We ran DFT (r2SCAN) on Cu₃Mg₂TaO₆ in C2/m and found that its ΔHf is -2.12 eV atom⁻¹.
When SnTe₂ in P3̄m1 is calculated with DFT (r2SCAN), the ΔHf is -0.13 eV atom⁻¹.
When NaRh₅P₃ in Cmcm is calculated with DFT (r2SCAN), the ΔHf is -0.60 eV atom⁻¹.
We ran hybrid DFT (HSE06) on Bi2MgO4 in P42/mbc and found that its ΔHf is -1.59 eV atom⁻¹.
We ran DFT-PBEsol on NaHf2Ta2Al13Si in P4/nmm and found that its ΔHf is -0.31 eV atom⁻¹.
We ran DFT (r2SCAN) on AcSi₃ in R3̄m and found that its ΔHf is -0.22 eV atom⁻¹.
When RbKNaTlF₆ in P2₁/c is calculated with DFT (r2SCAN), the ΔHf is -2.64 eV atom⁻¹.
We ran DFT-PBEsol on LaB3O6 in C2/c and found that its ΔHf is -2.83 eV atom⁻¹.